DFT results

formula & space group & functional & result \\
\hline
WMoO6 & Amm2 & r2SCAN+SOC & valence-band spin splitting 0.00 meV; spin splitting of the conduction band 2 meV; linear spin-splitting coefficient of the conduction band 0.18 eV Å \\
Sb2OS2 & C2/m & r2SCAN+SOC & valence-band spin splitting 0.00 meV; valence-band spin-splitting constant 0.00 eV Å; spin splitting of the conduction band 0.00 meV; linear spin-splitting coefficient of the conduction band 0.00 eV Å \\
monoclinic rubidium metaphosphate & P21/c & r2SCAN+SOC & valence-band spin splitting 0.00 meV; valence-band spin-splitting constant 0.00 eV Å; spin splitting of the conduction band 0.00 meV; linear spin-splitting coefficient of the conduction band 0.00 eV Å \\
monoclinic Cl7 In1 Sn3 & C2/m & r2SCAN+SOC & valence-band spin splitting 0.00 meV; valence-band spin-splitting constant 0.00 eV Å; spin splitting of the conduction band 0.00 meV; linear spin-splitting coefficient of the conduction band 0.00 eV Å \\
rhombohedral K3 Na1 O6 Os1 & R-3c & r2SCAN+SOC & valence-band spin splitting 0.00 meV; valence-band spin-splitting constant 0.00 eV Å; spin splitting of the conduction band 0.00 meV; linear spin-splitting coefficient of the conduction band 0.00 eV Å \\
trigonal Hf5 K4 O12 & P-3m1 & r2SCAN+SOC & valence-band spin splitting 0.00 meV; valence-band spin-splitting constant 0.00 eV Å; spin splitting of the conduction band 0.00 meV; linear spin-splitting coefficient of the conduction band 0.00 eV Å \\
triclinic C12H16Cl3Cu3N4 & P-1 & r2SCAN+SOC & valence-band spin splitting 0.00 meV; valence-band spin-splitting constant 0.00 eV Å; spin splitting of the conduction band 0.00 meV; linear spin-splitting coefficient of the conduction band 0.00 eV Å \\
monoclinic cerium tetrabromide & C2/m & r2SCAN+SOC & valence-band spin splitting 0.00 meV; valence-band spin-splitting constant 0.00 eV Å; spin splitting of the conduction band 0.00 meV; linear spin-splitting coefficient of the conduction band 0.00 eV Å \\
orthorhombic Cs2 P2 Pt1 & Cmcm & r2SCAN+SOC & valence-band spin splitting 0.00 meV; valence-band spin-splitting constant 0.00 eV Å; spin splitting of the conduction band 0.00 meV; linear spin-splitting coefficient of the conduction band 0.00 eV Å \\
triclinic Ge1 H2 K1 & P1 & r2SCAN+SOC & valence-band spin splitting 30 meV; spin splitting of the conduction band 15 meV \\
monoclinic Ca1 S6 Sr2 U1 & P21/c & r2SCAN+SOC & valence-band spin splitting 0.00 meV; valence-band spin-splitting constant 0.00 eV Å; spin splitting of the conduction band 0.00 meV; linear spin-splitting coefficient of the conduction band 0.00 eV Å \\
triclinic C9H13CuN4S4 & P-1 & r2SCAN+SOC & valence-band spin splitting 0.00 meV; valence-band spin-splitting constant 0.00 eV Å; spin splitting of the conduction band 0.00 meV; linear spin-splitting coefficient of the conduction band 0.00 eV Å \\
triclinic C26H24N2O10S2Zn & P-1 & r2SCAN+SOC & valence-band spin splitting 0.00 meV; valence-band spin-splitting constant 0.00 eV Å; spin splitting of the conduction band 0.00 meV; linear spin-splitting coefficient of the conduction band 0.00 eV Å \\
orthorhombic Mg1 O3 Zn2 & Immm & r2SCAN+SOC & valence-band spin splitting 0.00 meV; valence-band spin-splitting constant 0.00 eV Å; spin splitting of the conduction band 0.00 meV; linear spin-splitting coefficient of the conduction band 0.00 eV Å \\
cubic rubidium zinc fluoride & - & r2SCAN+SOC & valence-band spin splitting 0.00 meV; valence-band spin-splitting constant 0.00 eV Å; spin splitting of the conduction band 0.00 meV; linear spin-splitting coefficient of the conduction band 0.00 eV Å \\
orthorhombic Br3 Cl1 Ge1 & Pmn21 & r2SCAN+SOC & valence-band spin splitting 1 meV; spin splitting of the conduction band 0.00 meV \\